First-principles data

Q: What does DFT-r2SCAN give for an O atom (bonded to 3 In; 2.77 Å from the defect) at an O vacancy holding one H (charge +1; as H on metal; the missing O was bonded to 2 In, 1 Ga and 1 Zn; nearest metals Ga at 1.8 Å, In at 2.2 Å, In at 2.3 Å, Zn at 2.4 Å and In at 3.6 Å) in amorphous InGaZnO4 cooled from the melt at 270 K/ps (remark: such values missed their lab check; a learned potential made the glass; the sign means little, as η is near 1)?
A: The quadrupole coupling C_Q of ¹⁷O is -4.16 MHz and the field-gradient asymmetry η is 0.91.